Simulation summary

- La₂AsSe (P4/mmm): DFT (PBEsol) DOS near E_F (about ±0.2 eV) 0.389 states/eV per atom, average Fermi velocity 6.459 10⁵ m/s, G_Hill 41.73 GPa, aggregate Young's modulus Y (VRH) 105.7 GPa, single-crystal elastic constant C11 127.9 GPa, single-crystal elastic constant C12 76.27 GPa
- In₂Ga₆As₅Sb₃ (P3m1), Se incorporated on the Sb sublattice (next to 1 Ga and 3 In), 1 in 9: vdW-DF-C09 (remark: doubtful: it includes the strain energy of another functional's geometry) ΔE_sub -0.8 eV
- Ba2AuSe (Pmmn), (010) surface, 13.1 Å film: HSE06 hybrid DFT workfunction 2.4 eV
- Hg3Zn3Se2Te4 (Pmm2), neutral Se vacancy (next to 4 Zn), 24-atom cell: B3LYP computed width of the largest electronic gap close to E_F 1.398 eV, computed energy gap between occupied and unoccupied states 1.398 eV
- V₅W₄Ru (P4/mmm), (1 0 1) face, 8.9 Å film: AM05 DOS near E_F (about ±0.2 eV) 0.998 states/eV per atom
- AlB₃P₂As₂ (P3m1): DFT (PBEsol) Debye temperature Θ_D from the average sound velocity 561.6 K
- TiRu₄Ge₃ (I4/mmm), (1 0 0) face, 8.5 Å film: r2SCAN meta-GGA computed band-gap energy 0.0 eV
- CaTi₂Ga₄ (I4/mmm): r2SCAN meta-GGA a-axis lattice constant 6.849 Å, length of lattice vector c 5.290 Å
- NbCoTe₂ (P3m1), 2D form, 1 layer: r²SCAN+D3(BJ) (remark: doubtful) electron affinity 4.5 eV
- InGa₄P₃NSb (Cm): r2SCAN meta-GGA average distance between P and its 4 nearest neighbours 2.405 Å, average distance between N and its 4 nearest neighbours 2.126 Å
- TiPd₂Zn (I4/mmm), Nb incorporated on the Ti sublattice, 1 in 8: PET-OMat-S (machine-learned potential) ΔE_sub 1.1 eV
- PdAu₂Al₆ (Immm): PET-OMat-S (machine-learned potential) G_Hill 15.03 GPa, aggregate Young's modulus Y (VRH) 43.02 GPa, ν_H 0.431, aggregate compressional wave velocity V_P 4.290 km/s, transverse sound velocity v_t of the polycrystalline aggregate 1.496 km/s, Debye temperature Θ_D from the average sound velocity 192.5 K